Simulation summary

* W5Al2C3 (R-3m): HSE12s electronic density of states near the Fermi level (within about 0.2 eV) 0.541 states/eV per atom
* Eu2 O2 Se1 (No. 164): PBEsol+SOC electronic density of states near the Fermi level (within about 0.2 eV) 1.923 states/eV per atom, highest spin moment of any atom 6.063 Bohr magnetons, magnitude of the largest atomic orbital magnetic moment 0.922 Bohr magnetons
* Ge1 Pt2 Sb1 Sr1 (No. 129): HLE17 electronic density of states near the Fermi level (within about 0.2 eV) 0.469 states/eV per atom
* Ag2 Si2 Sr1 (No. 139), biaxially strained by -2% in the (001) plane: r²SCAN electronic density of states near the Fermi level (within about 0.2 eV) 0.271 states/eV per atom, E$_{strained}$ − E$_{unstrained}$ 6.806 meV/atom, average in-plane normal stress (+ tensile, − compressive) -2.767 GPa
* Al2 Co1 Cu3 Hf2 (No. 156), -0.8% uniaxial deformation along [11$\bar{2}$0]: r²SCAN electronic density of states near the Fermi level (within about 0.2 eV) 0.480 states/eV per atom, E$_{strained}$ − E$_{unstrained}$ 0.616 meV/atom, stress along the uniaxial loading direction (positive for tension) -1.703 GPa
* La3Pt2Ge2 (Immm), on the lattice of La3Ni2Ge2: GGA-PBEsol electronic density of states near the Fermi level (within about 0.2 eV) 0.696 states/eV per atom
* Fe4 Mn1 Ni1 Pt4 (No. 99): GGA-PBEsol electronic density of states near the Fermi level (within about 0.2 eV) 0.720 states/eV per atom, near-E$_{F}$ spin polarization -33.97 %, highest spin moment of any atom 3.401 Bohr magnetons
* Ti5 V2 (No. 139): optB88-vdW electronic density of states near the Fermi level (within about 0.2 eV) 1.730 states/eV per atom
* Mg1 Pd2 Y3 (No. 123): GGA-PBEsol electronic density of states near the Fermi level (within about 0.2 eV) 0.701 states/eV per atom
* Cl6 K2 Ta1 (No. 225), biaxially strained by -1% in the (110) plane: LDA electronic density of states near the Fermi level (within about 0.2 eV) 0.907 states/eV per atom
* Ag1 Au1 Ce2 Si2 (No. 156), -4.5% uniaxial deformation along [1$\bar{1}$00]: PBEsol+SOC (remark: doubtful: the average over energy may be far from the value at the Fermi level itself, and can even change the other way) electronic density of states near the Fermi level (within about 0.2 eV) 2.757 states/eV per atom
* Fe3 Mn2 Ni2 (No. 107), biaxially strained by -1% in the (110) plane: r²SCAN (remark: doubtful: the average over energy may be far from the value at the Fermi level itself, and can even change the other way) electronic density of states near the Fermi level (within about 0.2 eV) 0.864 states/eV per atom
* TiMnPdCd (Pmmm): r²SCAN (remark: doubtful) electronic density of states near the Fermi level (within about 0.2 eV) 0.690 states/eV per atom, Fermi velocity averaged over the Fermi surface 3.610 10⁵ m/s, near-E$_{F}$ spin polarization -20.35 %, highest spin moment of any atom 3.234 Bohr magnetons
* MnP-type MoAs: HSE electronic density of states near the Fermi level (within about 0.2 eV) 0.348 states/eV per atom
* Co3 Fe3 Ni2 (No. 99), using the Fe$_{3}$Co$_{3}$Pt$_{2}$ cell parameters: GGA-PBEsol electronic density of states near the Fermi level (within about 0.2 eV) 1.105 states/eV per atom, near-E$_{F}$ spin polarization -72.64 %, highest spin moment of any atom 2.830 Bohr magnetons, E$_{MAE}$ (easy axis > 0) 0.111 meV/atom, MAE density (easy axis if positive) 1.478 MJ/m³, element-resolved orbital moment for the most magnetic element 0.067 Bohr magnetons
* Bi1 Te4 Tl3 (No. 139): GGA-PBEsol (remark: doubtful: the average over energy may be far from the value at the Fermi level itself, and can even change the other way) electronic density of states near the Fermi level (within about 0.2 eV) 0.511 states/eV per atom